According to optB88-vdW, a sheet of ZrSSe has a formation energy of -1.6 eV per atom.
According to MACE-MPA-0 (machine-learned potential), AgLi3 [P63/mmc] has a formation energy of -0.2 eV per atom.